DFT results

Formula	Space group	System	Theory	Remark	Surface energy σ [J/m^2]
Ba2CN2I2	C2/m	(010) surface, 9.5 Å film	HSE06	-	0.20
SrHN	Cmcm, #63	(010) surface plane, 12.6 Å thick	HISS	doubtful: it includes the strain energy of another functional's geometry	0.61
Sc₂S	P6₃/mmc, #194	(101̄0) surface plane, 14.8 Å thick	PET-OMat-S (machine-learned potential)	-	1.14
Ni₃Pt₅Fe₂	P4/mmm, #123	(101) surface plane, 10.6 Å thick	HSE06	doubtful: it includes the strain energy of another functional's geometry	1.77
Al₆Co₅Ir	Cmmm, #65	(010) surface plane, 12.1 Å thick	HISS	doubtful: it includes the strain energy of another functional's geometry	2.64
Y3Pt2Ni	P21/m	(100) surface, 10.9 Å film	PBEsol	-	1.23
FeRh2Co	I-4m2	(100) surface, 5.5 Å film	MACE-MPA-0 (machine-learned potential)	-	2.29
Y₃Ge₂	P4/mbm, #127	(100) surface plane, 7.5 Å thick	HSE06	doubtful: it includes the strain energy of another functional's geometry	1.31